First-principles data

O diffusion along the Σ17 (410)[001] symmetric tilt grain boundary in fcc Cu; RPBE (remark: the same calculation in r2SCAN missed its lab check); segregation energy relative to the most stable site in bulk Cu (negative = favourable): -1.10 eV